Within CCSD(T)//ωB97X-D3(BJ), the gas-phase ligand exchange PtH(CH3)(CO)2 + BH3 → PtH2(CO)2 + BH2CH3 (remark: not checked against measurements) is found to have a heat of reaction ΔH at 298 K of -56.3 kJ mol⁻¹.
the gas-phase ligand exchange Pt(CH2CHCH2)2 + BH3 → PtH(CH2CHCH2) + BH2CH2CHCH2 was studied in r2SCAN-D4//ωB97X-D3(BJ) (remark: not checked against measurements), where its heat of reaction ΔH at 298 K equals 83.3 kJ mol⁻¹.
the gas-phase oxidative addition IrCl(CO)3 + SiH2Cl2 → Ir(SiH2Cl)Cl2(CO)3 was studied in ωB97M-V//ωB97X-D3(BJ) (remark: this method missed its lab check on transition metals' reaction enthalpies), where its heat of reaction ΔH at 298 K equals 10.9 kJ mol⁻¹, its reaction Gibbs energy ΔrG at 100 °C and 1 bar equals 74.1 kJ mol⁻¹, its reaction Gibbs energy ΔrG at 200 °C and 1 bar equals 91.6 kJ mol⁻¹, its reaction Gibbs energy ΔrG at 300 °C and 1 bar equals 108.8 kJ mol⁻¹ and its reaction Gibbs energy ΔrG at 400 °C and 1 bar equals 125.9 kJ mol⁻¹.
the abstraction reaction Cl + Pt(acac)2 → HCl + Pt(CH3C(O)CHC(CH2)O)(acac) (gas phase) (acac: acetylacetonate) was studied in r2SCAN-D4//ωB97X-D3(BJ) (remark: the same calculation in ωB97M-V missed its lab check on transition metals' reaction enthalpies), where its heat of reaction ΔH at 298 K equals -59.5 kJ mol⁻¹.